PBEsol predicts that the fcc Cu Σ11 (332)[1-10] symmetric tilt GB with Ti at the boundary (GB solute coverage = 0.83 atoms nm⁻²) (remark: the same calculation in r2SCAN missed its lab check) has a segregation energy from its most stable site in bulk Cu (negative if bound) (most stable site) of -0.32 eV.